HSE06 run on HfTiSe4 (C2/m) finished: calculated bandgap = 0.46 eV
PBEsol run on intermetallic CaLaRhNi (No. 38) finished: volume = 21.8 Å3/atom
PBEsol run on magnesium indium niobium oxide Mg4InNbO8 (No. 216) finished: εs = 9.6
HSE06 run on LaTi3 (P-6m2) finished: compression modulus = 75 GPa
PBEsol run on intermetallic SrCdZn2Sn (No. 44) finished: N(E) within ~0.2 eV of EF = 0.379 states/eV per atom, modulus of rigidity (Hill average) = 23.14 GPa, E_Hill = 60.31 GPa, free-carrier plasma energy averaged over all directions = 5.469 eV, (ρλ)_avg over directions = 14.21 10⁻¹⁶ Ω m², isotropic Poisson ratio (VRH) = 0.303
HISS run on B2NP (R3m) finished: calculated minimum direct energy gap = 2.961 eV
r²SCAN run on WC-type niobium mononitride, -1% uniaxial strain along [11-20] finished: mean ε_trans = 0.221 %
PET-OMAD-S (machine-learned potential) run on AlB4N5 (No. 160) finished: modulus of rigidity (Hill average) = 234.2 GPa, E_Hill = 560.0 GPa, stiffness matrix element C11 = 653.8 GPa, stiffness matrix element C12 = 151.8 GPa, stiffness matrix element C13 = 79.94 GPa, stiffness matrix element C33 = 835.9 GPa
DD-r²SCANH run on indium gallium yttrium nitride InGaY2N4 (No. 160), +1.2% uniaxial strain along [11-20] finished: calculated bandgap = 1.90 eV
r²SCAN run on CdMg3SeTe3 (R3m), at 2 GPa finished: calculated minimum direct energy gap = 1.861 eV
PBEsol run on InGa3P3Sb (No. 156), -1.6% biaxial strain in the (11-20) plane finished: minimum optical phonon frequency ω_min at the Γ point (imaginary modes negative) = 37.95 cm-1
PBEsol run on radium gold iodide RaAu2I6 (No. 139) finished: compression modulus = 31 GPa
HISS run on Co2HfSi2 (I4/mmm) finished: N(E) within ~0.2 eV of EF = 0.258 states/eV per atom
PBEsol run on intermetallic ZrIr2Pd (No. 123), on the lattice of ZrIr2Ni finished: minimum optical phonon frequency ω_min at the Γ point (imaginary modes negative) = 149.2 cm-1, 300 K lattice-scattering resistivity in the basal plane = 7.391 micro-ohm cm, ρph(300 K) along c = 8.820 micro-ohm cm, dimensionless electron–phonon coupling λel-ph = 0.243, mean free path le of conduction electrons at 300 K = 13.37 nm
r²SCAN run on magnesium cadmium sulfide MgCd2S3 (No. 71) finished: lattice parameter along the a axis = 3.802 angstrom, unit-cell parameter b = 5.383 angstrom, c = 11.43 angstrom, volumetric mass density = 4.901 g/cm³, average distance from each atom to its closest neighbor = 2.662 angstrom, shortest Mg nearest-neighbour distance = 2.631 angstrom
PBEsol run on calcium niobium oxide Ca5NbO6 (No. 12), +2.4% uniaxial strain along [100] finished: minimum optical phonon frequency ω_min at the Γ point (imaginary modes negative) = 169.0 cm-1